Calculated properties

## hydroxylated α-Al2O3(0001) surface (15.3 bridging OH nm⁻²), reaction O-H* + Si(OEt)4 → O-Si(OEt)3* + EtOH (first ligand exchange), in-plane supercell area 1.37 nm²
r2SCAN+rVV10 results
interatomic distance of the newly created Si-O bond in the reaction product: 1.60 Å

## Si(100)-2×1 saturated with coadsorbed OH and H (one pair per dimer, all OH on one side of the row), reaction O-H* + SiCl4 → O-SiCl3* + HCl (first ligand exchange), A_cell = 1.18 nm²
r2SCAN+rVV10 results
Si–O interatomic distance for the new bond in the product structure: 1.59 Å

## hydroxylated α-cristobalite SiO2(101) with 4.9 single silanols per nm², reaction O-SiHCl2* + H2O + H2O → O-SiHCl(OH)* + HCl + H2O (co-reactant's ligand exchange; following O-H* + SiHCl3 → O-SiHCl2* + HCl; the grafted Si is bonded to one O of the surface), in-plane supercell area 1.63 nm²
r2SCAN+rVV10 results
interatomic distance of the newly created Si-O bond in the reaction product: 1.63 Å

## hydroxylated HfO2 (monoclinic) (-111), 2.3 terminal + 2.3 bridging OH/nm^2, reaction O-H* + SiMe2(NMe2)2 → O-SiMe2(NMe2)* + HNMe2 (first ligand exchange), in-plane supercell area 1.31 nm²
r2SCAN+rVV10 results
remark: other bonds change too
interatomic distance of the newly created Si-O bond in the reaction product: 1.61 Å

## native oxide of molybdenum, modeled as amorphous MoO3 with 4.1 OH per nm², reaction O-H* + SiMe2(NMe2)2 → O-SiMe2(NMe2)* + HNMe2 (SiMe2(NMe2)2 = bis(dimethylamino)dimethylsilane), in-plane cell area 1.46 nm²
r2SCAN+rVV10 results
remark: one patch of a glass that a learned potential made
interatomic distance across the newly formed Si–O bond in the relaxed product: 1.73 Å

## β-Si3N4(0001) with 6.0 OH and 6.0 NH per nm², etch step (*N)2SiF2 + H2O(g) → (*N)SiF2(OH) + *NH (H2O breaking the Si-N back bond; once the site has reacted with 1 HF; the site also has a dative bond to *NH2), 1.50 nm² cell
r2SCAN+rVV10 results
remark: the surface is metastable, as it has a lower form
interatomic distance between the newly bonded Si and O atoms in the product: 1.73 Å
interatomic distance between the newly bonded N and H atoms in the product: 1.02 Å